[r2SCAN meta-GGA] Zn4Ag4Ba (No. 87), (001) surface, 9.1 Å film (remark: doubtful): DOS near EF (about ±0.2 eV) = 0.388 states/eV per atom
[r2SCAN meta-GGA] CuCa2O3 (No. 71), substitutional Na on the Ca site (Na_Ca), 1 in 10: DOS near EF (about ±0.4 eV) = 0.096 states/eV per atom